We ran hybrid DFT (HSE06) on Na2Ba2(O2)3 (space group C2/m) and found that its calculated band gap is 4.36 eV.
When Tl2W2O7 (space group P2_1/c) is calculated with DFT (r2SCAN), the volume is 15.4 Å³ per atom.
We ran DFT (r2SCAN) on the (100) surface of Ca3SnTe4 (space group Cmmm) and found that its surface energy is 0.32 J/m².
When Mn4Pd (space group I4/m) is calculated with DFT (r2SCAN), the shear modulus is 55 GPa and the Young's modulus is 138 GPa.
We ran DFT (r2SCAN) on Hf8Cu5Pb2 (space group P4/mmm) and found that its formation energy is -0.12 eV per atom.
We ran DFT (r2SCAN) on LaBe2PN4 (space group P3121) and found that its shear modulus is 110 GPa and its Young's modulus is 276 GPa.
We ran DFT (r2SCAN) on NiV2O6 (space group C2/m) (remark: the magnetic order is undecided) and found that its net magnetic moment is 0.22 μB per atom.
When AlCrO3 (space group R3c) is calculated with DFT (r2SCAN), the calculated band gap is 2.83 eV.
When LiCa4B3N6 (space group Im-3m) is calculated with r2SCAN+rVV10, the shear modulus is 54 GPa and the Young's modulus is 136 GPa.
When the (111) surface of ScRh2Sb (space group I4/mmm) is calculated with DFT (r2SCAN), the surface energy is 1.27 J/m².
When La4Ta2O11 (space group P42/n) is calculated with DFT (r2SCAN), the electron self-trapping energy is 1.04 eV, the depth of the self-trapped electron's level is 2.40 eV and the depth of the level of an electron self-trapped on Ta is 2.40 eV.
When TaNb2Re3 (space group Cmmm) is calculated with DFT (r2SCAN), the calculated band gap is 0.00 eV.
When NaHf3SnB5 (space group P-3m1) is calculated with DFT (r2SCAN), the mean surface energy of the equilibrium shape is 0.75 J/m², the share of the equilibrium shape on its main form of face is 77 % and the elongation of the equilibrium shape is 1.
When the (0001) surface of Zr6Pb4C3 (space group R-3m) is calculated with DFT (r2SCAN) (remark: on (0001), next to Pb), the barrier to splitting gaseous H2O in r2SCAN is 1.57 eV, the barrier to splitting adsorbed H2O in r2SCAN is 1.67 eV, the transition-state energy for splitting H2O in r2SCAN is 1.57 eV and the energy of H2O's fragments side by side in r2SCAN is 1.22 eV.
We ran r2SCAN+rVV10 on AlSe2 (space group P-3m1) and found that its density is 4.92 g/cm³, its energy above competing phases is 214 meV/atom, its cohesive energy is 3.66 eV/atom and its states at Fermi level is 0.61 per eV per atom.
We ran r2SCAN+U+rVV10 on TlFe(CO3)(SeO3) (space group R3) and found that its gain of a spin spiral over the lowest collinear order is 2.5 meV per magnetic atom, its twist of the spin spiral is 228 ° per nm, its period of the spin spiral is 16 Å and its angle from collinear of the spiral's nearest spins that turn is 60 °.
We ran DFT (r2SCAN) on TiFeGe2 (space group Pbam) and found that its volume is 14.4 Å³ per atom.
We ran hybrid DFT (HSE06) on CuGe2N3 (space group Cmc21) and found that its calculated band gap is 1.53 eV.
We ran r2SCAN+rVV10 on RuP2O6 (space group C2/c) and found that its net magnetic moment is 0.00 μB per atom.
When Pb2Al6SnSi6O24 (space group P3) is calculated with DFT (r2SCAN), the density is 3.52 g/cm³, the energy above competing phases is 60 meV/atom and the cohesive energy is 6.08 eV/atom.
When CsLa3SnTe3 (space group R3m) is calculated with DFT (r2SCAN), the shear modulus is 18 GPa and the Young's modulus is 46 GPa.
We ran DFT (r2SCAN) on Ti3Si2 (space group P4/mbm) and found that its volume is 15.1 Å³ per atom.
When GdY17Ga6O36 (space group Cm) is calculated with hybrid DFT (HSE06), the calculated band gap is 4.85 eV.
When ScHfCuAl3 (space group P-3m1) is calculated with DFT (r2SCAN), the net magnetic moment is 0.00 μB per atom.